Computed values

Rh(hfac)(ads) + O(ads) → Rh(ads) + CF₃C(O)₂CHC(CF₃)O(ads) on Rh(100), hfac: hexafluoroacetylacetonate | rev-vdW-DF2 (remark: the saddle is only one stage's, and another may be higher; the barrier may be too low, as DFT didn't follow the whole path; the barrier may be far too high, as the path may not begin at the reactant's lowest pose; DFT didn't follow the whole path) | dTS(Rh-O), breaking bond 3.26 angstrom | r(C···O) of the newly forming bond in the transition structure 1.47 angstrom | rigid-slab imaginary frequency at the first-order saddle point, given as a positive number 41 cm⁻¹ | net QTAIM charge on the adsorbate in the transition state -1.50 e | E_ZPE(TS) − E_ZPE(IS) 0.01 eV